DFT results

compound & symmetry & case & method & remark & result \\
\hline
AuCu3-type YSn$_{3}$ & - & (111) top surface, current along [10-1], single crystal with fully diffuse surfaces & r2SCAN + a Boltzmann size-effect model & not checked against measurements; its bulk resistivity comes from a calculation that missed its lab check; the phonons aren't converged & film resistivity ρ at t = 5 nm, T = 295 K 35.8 μΩ-cm; film resistivity ρ at t = 10 nm, T = 295 K 31.8 μΩ-cm; film resistivity ρ at t = 20 nm, T = 295 K 29.8 μΩ-cm \\
surface decomposition of CH$_{3}$CH(CH$_{3}$)NCCH$_{2}$* to CH$_{3}$C(CH$_{3}$)NCCH$_{2}$* + H* on the Si termination of CoSi$_{2}$(111) & - & - & harmonic transition-state theory on optB88-vdW//rev-vdW-DF2 & the same calculation in rev-vdW-DF2 missed its lab check on barriers & log10 of the rate constant of the forward reaction in s⁻¹ at 200 °C 1.5; log10 of the rate constant of the forward reaction in s⁻¹ at 300 °C 3.5; log10 of the rate constant of the forward reaction in s⁻¹ at 400 °C 4.9; log10 of the reverse rate coefficient in s⁻¹ per surface site at 300 °C, for unit coverages of the reacting species 7.4; log₁₀ of the surface reaction probability per collision from the gas phase at 300 °C 0.0 \\
isolated Ni⁰–Cu⁰ atom pair & - & lowest electronic state found, the interaction energy over the bare nuclei's repulsion & scalar-relativistic r2SCAN & not checked against measurements & screening function at r = 1.2 Å 0.00299; screening function at r = 1.3 Å 0.00190; screening function at r = 1.4 Å 0.00115; screening function at r = 1.5 Å 0.000638; screening function at r = 1.6 Å 0.000287; screening function at r = 1.8 Å -0.000118 \\
C dangling bond back-bonded to three Si atoms near the SiO$_{2}$/4H-SiC(1$\bar{1}$00) interface & - & 0.4 Å into the 4H-SiC from interface 1, Fermi level at the VBM of 4H-SiC, against H2 molecules & HSE06 & one site in one model; not checked against measurements & formation energy in charge state +1, referenced to the H-passivated site 2.61 eV; formation energy in charge state 0, referenced to the H-passivated site 2.26 eV; formation energy in charge state -1, referenced to the H-passivated site 4.05 eV \\
4H-silicon carbide & P6$_{3}$mc & N at an interstitial site, 4H polytype, charge 0, Cs symmetry, local vibrational mode: the 4th highest of 4, in a phonon gap & r²SCAN & its lab check passed, but had no case like this & harmonic frequency 678 cm⁻¹; harmonic frequency ω with nitrogen-15 substituted for the defect's nitrogen-14 atom 674 cm⁻¹ \\
polar orthorhombic (Pca21) Hf0.5Zr0.5O2 with Sc on 12.5% of the cation sites and Ta on 12.5% of the cation sites & - & stress-free, one quasi-random Hf12Zr12Sc4Ta4O64 cell, uniform polarization reversal with the polar and spacer layers swapping roles & PBEsol & not checked against measurements; another path to the same state is lower & energy barrier for polarization reversal 77.6 meV per formula unit \\
In$_{2}$O$_{3}$ in the amorphous state & - & O atom (bonded to 3 In; 2.65 Å from the defect) at interstitial H (charge +1; as a hydroxyl; nearest metals In at 2.7 Å, In at 2.7 Å, In at 2.7 Å, In at 2.8 Å and In at 2.9 Å) & HSE06 on r2SCAN geometries & such values missed their lab check; a learned potential made the glass & oxygen-17 quadrupolar coupling C_Q 5.30 MHz \\
pristine InP(110) & - & reaction AsH2C(CH3)3(g) → AsHC(CH3)3* + H* (dissociative adsorption; AsHC(CH3)3 goes to the In atom and H to the P atom) at two top atoms that surface each other across a trough (bare In and bare P), 1.47 nm² cell & r2SCAN+rVV10 & charges from the smooth valence density & total Bader charge of the atoms that came from the gas (at the transition state) -0.09 e; total Bader charge of the atoms that came from the gas (with the products adsorbed) -0.65 e \\
amorphous indium gallium zinc oxide with an atomic ratio of In:Ga:Zn = 10:1:1 & - & In atom (bonded to 5 O and 1 H; to 5 O without the defect; 2.13 Å from the defect) at interstitial H (charge -1; as H on metal; nearest metals In at 1.8 Å, In at 2.1 Å, Ga at 2.9 Å, In at 3.6 Å and In at 3.7 Å) & LAK on r2SCAN geometries & such values missed their lab check, which had only other elements; a learned potential made the glass; usually not the lowest form at this charge & ¹¹⁵In NQCC (C_Q) -220 MHz \\
germanium & Fd$\bar{3}$m & Ni substituting for Ge at the 90° Shockley partial, Burgers vector 1/6⟨112⟩, line along ⟨110⟩, glide plane (111), core structure: glide set, with the double-period reconstruction, one defect per 16.1 Å of line & HSE06 on r2SCAN geometries & not checked against measurements; an electronic state is unsure & equilibrium charge state q at the dislocation core for E$_{F}$ = E$_{VBM}$ + E$_{g}$/2 -2 e; lowest-formation-energy charge state in the bulk crystal, E$_{F}$ at midgap -1 e; -1/-2 charge-state transition energy at the dislocation core, referenced to the bulk valence band edge 0.33 eV; charge transition level ε(0/-1) in the bulk, relative to the VBM 0.10 eV; charge transition level ε(-1/-2) in the bulk, relative to the VBM 0.40 eV \\
a Si dangling bond (backed by three Si) near the interface of Si2N2O on Si(001) & - & 1.0 Å into the Si from interface 2, Fermi level at the VBM of Si, against H2 molecules & HISS & one site in one model; not checked against measurements & formation energy in charge state +1, referenced to the H-passivated site 1.02 eV; formation energy in charge state 0, referenced to the H-passivated site 1.10 eV; formation energy in charge state -1, referenced to the H-passivated site 2.36 eV \\
interstitial H in a stack of amorphous SiO2 between Mo(110) electrodes with 1.8 more O per nm² & - & 3.8 Å inside the electrode from interface 1, 8.9×10¹³ per cm² & r²SCAN & one site in one model; includes a wider rearrangement of the stack; only its sign was checked against measurements & electron barrier shift (positive for an increase in effective work function) -0.03 eV \\